Computed values

* amorphous HfO2 with 6.7 OH per nm², reaction O-H* + MoO2Cl2 → O-MoO2Cl* + HCl at a full inhibitor layer of trimethoxy(propyl)silane (bound by Si(nPr)(OMe)3 + H* → SiC5H13O2* + CH4O; 2.5 per nm²), less one molecule per cell,, 1.19 nm² cell: rev-vdW-DF2//r²SCAN+rVV10 (remark: not checked against measurements; an unconfirmed saddle; one patch of a glass that a learned potential made) apparent barrier (transition state vs. separated reactants) -0.55 eV, activation barrier from the adsorbed state 0.72 eV, shift of the transition-state energy by the inhibitor, inhibited less uninhibited surface, each at its best site 0.25 eV
* clean (0001) surface of ruthenium, reaction Ru(EtCp)2 → C14H17Ru* + H* (by C-H scission; Ru(EtCp)2 = bis(ethylcyclopentadienyl)ruthenium) at a full inhibitor layer of bis(dimethylamino)dimethylsilane (bound by SiMe2(NMe2)2 → SiC6H17N2* + ½ H2; 1.9 per nm²), 1.57 nm² periodic slab model: rev-vdW-DF2//r²SCAN+rVV10 (remark: not checked against measurements; an unconfirmed saddle; the inhibitors move aside, over an unknown barrier) apparent barrier (transition state vs. separated reactants) 0.38 eV, activation barrier from the adsorbed state 1.02 eV, shift of the transition-state energy by the inhibitor, inhibited less uninhibited surface, each at its best site 2.21 eV
* amorphous SiO₂ surface bearing 4.1 OH groups per nm², reaction [C5H13O2Si]* + Mo(PhEt)2 → [C5H13O2Si]Mo(PhEt)* + PhEt (Mo(PhEt)2 = bis(ethylbenzene)molybdenum) at a full inhibitor layer of trimethoxy(propyl)silane (bound by Si(nPr)(OMe)3 + H* → SiC5H13O2* + CH4O; 2.8 per nm²), less one molecule per cell,, 1.45 nm² periodic slab model: HSE06-D3(BJ)//r²SCAN+rVV10 (remark: not checked against measurements; from a constrained structure, not a true saddle; one patch of a glass that a learned potential made; the constraint may raise the top; the slab has a lower form) apparent barrier (transition state vs. separated reactants) 1.93 eV, activation barrier from the adsorbed state 2.86 eV
* organosilicate glass (SiCOH) with one methyl group to each Si (modelled as Si22C22O33H66), reaction Si-CH3 + H2 → Si-H + CH4 of one molecule with one Si-CH3 bond, at one 1.84 Å bond picked as typical, with the attacked Si bonded to 3 O and 1 C, and the leaving C to 3 H and 1 Si at angles of 110°, 111° and 113° to the bond: r²SCAN on r²SCAN+rVV10 geometries (remark: barely checked against measurements; the glass is a bond-switching model; other bonds change too; probably about 0.2 eV too low, to judge by coupled cluster on molecules) transition-state energy relative to the gas-phase molecule and pristine glass 3.13 eV, activation energy Ea from the lowest-energy pre-reaction state at the bond 3.07 eV
* amorphous Al₂O₃ surface bearing 7.2 OH groups per nm², reaction [C2H3O2]* + Mo(CO)6 → [C2H3O2]Mo(CO)5* + CO at a full inhibitor layer of acetic acid (bound by AcOH + OH* → C2H3O2* + H2O; 5.4 per nm²), 1.11 nm² periodic slab model: optB88-vdW//r²SCAN+rVV10 (remark: not checked against measurements; one patch of a glass that a learned potential made; the reference layer relaxed to a lower form; the slab has a lower form) apparent barrier (transition state vs. separated reactants) 0.58 eV, activation barrier from the adsorbed state 1.27 eV, ΔE, separated reactants → adsorbed products 0.01 eV, reaction energy from the separated reactants to the separated products 0.23 eV
* amorphous TiO₂ surface bearing 4.1 OH groups per nm², reaction MoCl5 → MoCl4* + Cl* at a full inhibitor layer of trimethoxy(propyl)silane (bound by Si(nPr)(OMe)3 + H* → SiC5H13O2* + CH4O; 2.0 per nm²), 1.46 nm² periodic slab model: r²SCAN+rVV10 (remark: not checked against measurements; from a constrained structure, not a true saddle; one patch of a glass that a learned potential made; the true top may be higher) apparent barrier (transition state vs. separated reactants) -0.92 eV, shift of the transition-state energy by the inhibitor, inhibited less uninhibited surface, each at its best site 0.49 eV
* clean (110) surface of molybdenum, reaction Ru(tmm)(CO)3 → C7H5O3Ru* + H* (by C-H scission; Ru(tmm)(CO)3 = tricarbonyl(trimethylenemethane)ruthenium) at a full inhibitor layer of 3-hexyne (bound by hexyne → C6H9* + ½ H2; 3.3 per nm²), less one molecule per cell,, 1.54 nm² periodic slab model: r²SCAN+rVV10 (remark: not checked against measurements; an unconfirmed saddle) apparent barrier (transition state vs. separated reactants) -0.21 eV, activation barrier from the adsorbed state 1.53 eV, shift of the transition-state energy by the inhibitor, inhibited less uninhibited surface, each at its best site 4.97 eV
* bare W(110), reaction MoCl5 → MoCl4* + Cl* at a full inhibitor layer of p-toluidine (bound by toluidine → C7H8N* + ½ H2; 2.0 per nm²), 1.48 nm² cell: optB88-vdW//r²SCAN+rVV10 (remark: not checked against measurements; the inhibitors move aside, over an unknown barrier) apparent barrier (transition state vs. separated reactants) 0.29 eV, shift of the transition-state energy by the inhibitor, inhibited less uninhibited surface, each at its best site 6.28 eV, ΔE, separated reactants → adsorbed products -0.95 eV
* amorphous Ta₂O₅ surface bearing 4.7 OH groups per nm², reaction [C6H5N]H* + Ru(EtCp)2 → [C6H5N]Ru(EtCp)* + EtCpH (Ru(EtCp)2 = bis(ethylcyclopentadienyl)ruthenium) at a full inhibitor layer of aniline (bound by aniline + OH* → C6H6N* + H2O; 3.9 per nm²), 1.27 nm² periodic slab model: rev-vdW-DF2//r²SCAN+rVV10 (remark: not checked against measurements; a higher saddle may lie on the way; a spectator ligand has slipped on or left its metal; an unconfirmed saddle; one patch of a glass that a learned potential made; the slab has a lower form) apparent barrier (transition state vs. separated reactants) 3.22 eV, activation barrier from the adsorbed state 3.87 eV
* clean (100) surface of TiN, reaction Ru(EtCp)2 → C14H17Ru* + H* (by C-H scission, on the surface's metal atoms; Ru(EtCp)2 = bis(ethylcyclopentadienyl)ruthenium) at a full inhibitor layer of thiophene (bound by thiophene → C4H3S* + ½ H2; 3.9 per nm²), less one molecule per cell,, 1.78 nm² periodic slab model: optB88-vdW//r²SCAN+rVV10 (remark: not checked against measurements; from a constrained structure, not a true saddle) apparent barrier (transition state vs. separated reactants) -0.07 eV, activation barrier from the adsorbed state 1.28 eV, shift of the transition-state energy by the inhibitor, inhibited less uninhibited surface, each at its best site -0.28 eV
* amorphous Si₄₀C₄₄H₆₀ (SiC:H, [H] = 42 at.%), reaction Si-Si + H2 → Si-H + H-Si of one molecule with one Si-Si bond, at one 2.4 Å bond picked as typical, with the attacked Si bonded to 3 C and 1 Si, and the leaving Si to 1 H, 1 C and 2 Si at angles of 106°, 107° and 115° to the bond: r²SCAN on r²SCAN+rVV10 geometries (remark: barely checked against measurements; the glass is a bond-switching model; other bonds change too; probably about 0.2 eV too low, to judge by coupled cluster on molecules; the highest of 2 saddles; a higher saddle may lie on the way) transition-state energy relative to the gas-phase molecule and pristine glass 2.53 eV, activation energy Ea from the lowest-energy pre-reaction state at the bond 2.53 eV
* a-InGaZnO₄, reaction In-O + H2O → In-OH + H-O of one molecule with one In-O bond, averaged over 3 representative bonds: rev-vdW-DF2 on r²SCAN+rVV10 geometries (remark: barely checked against measurements; a learned potential made the glass; probably about 0.2 eV too low, to judge by coupled cluster on molecules; the search is unsure in glasses with a metal; at some sites the attacked bond doesn't fully break; a higher saddle may lie on the way; at some sites a higher saddle may lie on the way) transition-state energy relative to the gas-phase molecule and pristine glass 1.38 eV
* clean (111) surface of copper, reaction [C5H4N]* + Ru(dmbd)(CO)3 → [C5H4N]Ru(dmbd)(CO)2* + CO (Ru(dmbd)(CO)3 = tricarbonyl(2,3-dimethylbutadiene)ruthenium) at a full inhibitor layer of pyridine (bound by pyridine → C5H4N* + ½ H2; 4.7 per nm²), less one molecule per cell,, 1.48 nm² periodic slab model: optB88-vdW//r²SCAN+rVV10 (remark: not checked against measurements; from a constrained structure, not a true saddle) apparent barrier (transition state vs. separated reactants) 2.74 eV, activation barrier from the adsorbed state 3.83 eV
* amorphous Ga2O3, reaction Ga-O + H2O → Ga-OH + H-O of one molecule with one Ga-O bond, at one 1.84 Å bond picked as typical, with the attacked Ga bonded to 5 O, and the leaving O to 3 Ga at angles of 99° and 129° to the bond: r²SCAN+rVV10 (remark: barely checked against measurements; a learned potential made the glass; other bonds change too; probably about 0.2 eV too low, to judge by coupled cluster on molecules; the search is unsure in glasses with a metal; the attacked bond doesn't fully break) transition-state energy relative to the gas-phase molecule and pristine glass 0.99 eV
* a-Si₃N₄ slab terminated by NH₂ (4.3 nm⁻²) and NH (4.3 nm⁻²), reaction Mo(CO)6 → Mo(CO)5* + CO at a full inhibitor layer of butanoic acid (bound by nPrCOOH + NH2* → C4H7O2* + NH3; 4.3 per nm²), less one molecule per cell,, 1.16 nm² periodic slab model: HSE06-D3(BJ)//r²SCAN+rVV10 (remark: not checked against measurements; an unconfirmed saddle; its edge-sharing tetrahedra may be unusually reactive; one patch of a glass that a learned potential made; the slab has a lower form) apparent barrier (transition state vs. separated reactants) 1.13 eV, activation barrier from the adsorbed state 1.79 eV, shift of the transition-state energy by the inhibitor, inhibited less uninhibited surface, each at its best site 0.64 eV
* wurtzite CoO(0001) with 5.7 bridging OH per nm² (a model of cobalt's native oxide), reaction BuSH → SBu* + H* (by S-H scission; BuSH = butanethiol), 1.40 nm² cell: optB88-vdW//r²SCAN+rVV10 (remark: r2SCAN+rVV10 missed its lab check on barriers; a lower path may exist; an unconfirmed saddle; this method nearly closes the oxide's gap) apparent barrier (transition state vs. separated reactants) -0.94 eV
* otherwise H-saturated 4H-SiC(000-1), reaction C2H4(g) → C2H4* (addition to dangling bonds; one C atom bonds to each site) at two neighbouring top atoms (bare C and bare C), 0.98 nm² simulation cell: ωB97M-V//r²SCAN+rVV10 (remark: r2SCAN+rVV10 missed its lab check on barriers; a spin crossing wasn't calculated; its electronic state is in doubt) apparent activation energy (TS relative to the separated reactants) -0.18 eV, Ea,rev 3.87 eV
* amorphous Si₃₆F₈O₆₈ representing fluorosilicate glass (SiOF) with 7 at.% F, reaction Si-F + HBr → Si-Br + HF of one molecule with one Si-F bond, local environment of one 1.58 Å bond selected for an energetically low transition state: target Si linked to 1 F and 3 O, outgoing F to 1 Si: r²SCAN on r²SCAN+rVV10 geometries (remark: barely checked against measurements; the glass is a bond-switching model; probably about 0.2 eV too low, to judge by coupled cluster on molecules) transition-state energy relative to the gas-phase molecule and pristine glass 1.66 eV, activation energy Ea from the lowest-energy pre-reaction state at the bond 1.85 eV
* hydroxylated monoclinic ZrO₂(-111) with 4.5 bridging OH nm⁻², reaction O-H* + HfCl4 → O-HfCl3* + HCl at a full inhibitor layer of aniline (bound by aniline + OH* → C6H6N* + H2O; 2.3 per nm²), less one molecule per cell,, 1.33 nm² periodic slab model: ωB97M-V//r²SCAN+rVV10 (remark: not checked against measurements; from a constrained structure, not a true saddle; the true top may be higher) apparent barrier (transition state vs. separated reactants) -2.08 eV, activation barrier from the adsorbed state 1.11 eV, shift of the transition-state energy by the inhibitor, inhibited less uninhibited surface, each at its best site 0.33 eV
* organosilicate glass (SiCOH) with two methyl groups to three Si (modelled as Si27C18O45H54), reaction Si-O + H2S → Si-SH + H-O of one molecule with one Si-O bond, mean over 3 typical bonds: r²SCAN on r²SCAN+rVV10 geometries (remark: barely checked against measurements; the glass is a bond-switching model; probably about 0.2 eV too low, to judge by coupled cluster on molecules) transition-state energy relative to the gas-phase molecule and pristine glass 2.20 eV, activation energy Ea from the lowest-energy pre-reaction state at the bond 2.18 eV